First-principles data

compound & symmetry & case & functional & D(E) averaged from about 0.4 eV below to about 0.4 eV above EF [states/eV per atom] \\
\hline
Ag5IrSc6 & C2/m & neutral Sc(Ag) center (site 2 of 3), 36-atom supercell & r2SCAN meta-GGA & 0.834 \\
HfTaNb2S8 & - & Te substituting for S (next to 2 Nb and 1 Ta) in a sheet, 1 in 24 & GGA-PBEsol & 0.364 \\
RuSn2 & I4/mcm & Pt substituting for Sn, 1 in 16 & optB88-vdW & 0.652 \\
InAg2Zr & P4mm & neutral Ag(In) center, 32-atom supercell & GGA-PBEsol & 0.634 \\